Calculated properties

## TiWCo4 (Pmma)
GGA-PBEsol results
computed band gap: 0.0 eV

## PbFI (P4/nmm)
PBE0 results
computed band gap: 3.8 eV

## PdNiSi (P-62m)
r2SCAN+rVV10 results
computed band gap: 0.0 eV

## 8H-ZnS (P63mc), started as P63mc (form 1)
rev-vdW-DF2 results
computed band gap: 1.9 eV
experiment: band gap 3.83 eV (8H)